{"formula": "TiSiC2", "sg": "R3m, no. 160", "xc": "TPSS", "hole conductivity effective mass (directional harmonic mean) [mₑ]": 1.413}
{"formula": "fluorite-type SnO2", "xc": "GGA-PBE", "incompressibility [GPa]": 187, "experimental value": "SnO2 (cassiterite (rutile structure), P42/mnm): bulk modulus 212.3 GPa (298 K, adiabatic)"}